First-principles data

Within r²SCAN+U, Sr2InPuO6 (P2_1/c) is found to have a magnetic moment at the Pu site of 2.77 Bohr magnetons.

MnNi14Pt (Amm2) was studied in r²SCAN, where its magnetic moment at the Mn site equals 3.58 Bohr magnetons and its magnetic moment at the Pt site equals 0.30 Bohr magnetons.

Within r²SCAN+U, AgPuF6 (P-31c) is found to have a magnetic moment at the Ag site of -0.12 Bohr magnetons and a magnetic moment at the Pu site of 2.83 Bohr magnetons.

Within r²SCAN+rVV10, C12H8CuN4S2 (C2/c) is found to have a magnetic moment at the Cu site of 0.67 Bohr magnetons.

LaMg2GaGe (I4mm) was studied in r²SCAN, where its magnetic moment at the La site equals 0.10 Bohr magnetons.

Pt2MnIn (I4/mmm) was studied in r²SCAN, where its magnetic moment at the Pt site equals 0.17 Bohr magnetons and its magnetic moment at the Mn site equals 4.12 Bohr magnetons.

Within r²SCAN, SrCo4As12 (Im-3) is found to have a magnetic moment at the Co site of 0.54 Bohr magnetons.

Sc7Mg2Co2 (Imm2) was studied in r²SCAN, where its magnetic moment at the Co site equals 0.90 Bohr magnetons.

CeGdO2Br2 (P4mm) was studied in r²SCAN+rVV10, where its magnetic moment at the Ce site equals -0.93 Bohr magnetons and its magnetic moment at the Gd site equals 6.85 Bohr magnetons.

Hf3NiCu2 (Cmmm) was studied in r²SCAN, where its magnetic moment at the Cu site equals 0.04 Bohr magnetons.

Within r²SCAN+rVV10, PbUF7 (P-1) is found to have a magnetic moment at the U site of 0.87 Bohr magnetons.

Within r²SCAN, CoTe2 (Pa-3) is found to have a magnetic moment at the Co site of 1.13 Bohr magnetons and a magnetic moment at the Te site of -0.04 Bohr magnetons.

Hg3NpSe2Cl6 (C2/m) was studied in r²SCAN+U, where its magnetic moment at the Np site equals 2.87 Bohr magnetons.

Na6VF8 (Fm-3m) was studied in r²SCAN+U, where its magnetic moment at the V site equals 2.26 Bohr magnetons.

NiPt2F11 (Ibam) was studied in r²SCAN+U+rVV10, where its magnetic moment at the Ni site equals 1.79 Bohr magnetons and its magnetic moment at the Pt site equals 0.18 Bohr magnetons.

Within r²SCAN, Mg2Co (Fddd) is found to have a magnetic moment at the Co site of 1.43 Bohr magnetons.